DFT results

Q: What does TASK give for a V_O defect in the vicinity of the interface between a-Al$_2$O$_3$ and the (001) surface of SnO (depth 7.6 Å in SnO from interface 2, 4 Sn nearest neighbours) (remark: one site in one model; one charge is only metastable; not converged with the cell's size; the same calculation in HSE06 missed its lab check)?
A: The transition level above valence band of SnO (+2/+1) is -0.31 eV.